Calculated properties

We ran r²SCAN+rVV10 on rhombohedral Ag4Rb3Br9 [R-3m, No. 166] and found that its Fermi-level DOS projected onto Ag 4d orbitals (per eV per Ag atom) is 0.30 and its Fermi-level DOS projected onto Br 4p orbitals (per eV per Br atom) is 0.29.
When tetragonal Al3InAu4La2 [P-4m2, No. 115] is calculated with r2SCAN, the reflectance (λ = 450 nm) is 46 %, the reflectance (λ = 550 nm) is 58 %, the reflectance (λ = 633 nm) is 55 % and the reflectance (λ = 650 nm) is 56 %.
When K2AgCuCl6 [C2/m] is calculated with r²SCAN+U+rVV10, the principal EFG component Vzz at the Cu site is -9.45 ×10²¹ V/m², the Cu quadrupolar asymmetry parameter ηQ is 0.03, the abs(CQ) for Cu is 50.3 MHz and the highest Cu NQR frequency is 25.1 MHz.
We ran r2SCAN on tetragonal Sn2Pt9Zr [P4/mmm, No. 123] and found that its reflection dip wavelength λ_dip is 720 nm and its reflectivity at the dip is 55 %.
We ran r2SCAN on Rb2SiP4O13 [P-1] and found that its stiffness coefficient c24 is 1.7 GPa, its stiffness coefficient c25 is 0.8 GPa, its stiffness coefficient c26 is -11.0 GPa, its stiffness coefficient c34 is 6.2 GPa, its stiffness coefficient c35 is -1.0 GPa and its stiffness coefficient c36 is -0.2 GPa.
We ran r2SCAN on monoclinic Nb3Y2Ge4 [P21/c, No. 14] and found that its V/N is 19 Å^3/atom.
We ran r2SCAN on monoclinic Ga3W2Ta4C3 [C2/c, No. 15] and found that its bare plasma frequency ωpl is 4.06 eV, its root mean square (RMS) electron velocity on the Fermi surface is 4.90 ×10⁵ m/s, its product of resistivity and mean free path is 15.6 ×10⁻¹⁶ Ω m², its smallest principal plasma frequency is 2.51 eV, its maximum plasma frequency is 4.73 eV and its product of bulk resistivity and mean free path (ρ0λ) along the optimal axis is 11.8 ×10⁻¹⁶ Ω m².
We ran r2SCAN on LiNb2O4 [Pnnm] and found that its net spin moment is 0.0 μB per atom.
When monoclinic In3W2Ti4C3 [C2/c, No. 15] is calculated with r2SCAN, the Fermi-level DOS projected onto Ti 3d orbitals (per eV per Ti atom) is 0.66, the Fermi-level DOS projected onto W 5d orbitals (per eV per W atom) is 0.57, the Fermi-level DOS projected onto In 5s orbitals (per eV per In atom) is 0.010, the Fermi-level DOS projected onto In 5p orbitals (per eV per In atom) is 0.13 and the Fermi-level DOS projected onto C 2p orbitals (per eV per C atom) is 0.048.
We ran r²SCAN+U on orthorhombic manganese metasilicate (MnSiO3) [Pbcn, No. 60] and found that its average Bader volume of Mn is 10.6 Å^3, its average Bader volume of Si is 2.8 Å^3 and its average Bader volume of O is 15.0 Å^3.
When orthorhombic C12H12DyNaO12 [C2221, No. 20] is calculated with r²SCAN+rVV10, the me* along c is 1.9 m_e and the me* along a is 3.1 m_e.
We ran r2SCAN on tetragonal ZnNi3Hf2 [P4mm, No. 99] and found that its ε2^inter(3 eV) is 20 and its ε2^inter(5 eV) is 9.5.
When trigonal WCrInO6 [P-31c, No. 163] is calculated with r²SCAN+U, the mean Bader charge on indium atoms is 2.08 e, the mean Bader charge on chromium atoms is 1.88 e, the mean Bader charge on tungsten atoms is 3.22 e and the mean Bader charge on oxygen atoms is -1.20 e.
We ran r2SCAN on tetragonal Al3Au4AgLa2 [P-4m2, No. 115] and found that its worst-axis ρ0λ is 33.5 ×10⁻¹⁶ Ω m².
When cubic AgCaSrGe [F-43m, No. 216] is calculated with r2SCAN, the DOS at EF is 0.54 per eV per atom.
We ran r²SCAN shifted to the HSE06 gap with spin–orbit coupling on cubic SnHgSrBa [F-43m, No. 216] and found that its long-wavelength limit of the optical refractive index n∞ is 6.71, its ε∞ is 45.0, its refractive index n (λ = 589 nm) is 2.66, its direct absorption edge (α = 1 μm⁻¹) is 0.33 eV, its calculated absorption edge offset above Eg is 0.10 eV and its direct absorption edge (α = 10 μm⁻¹) is 0.64 eV.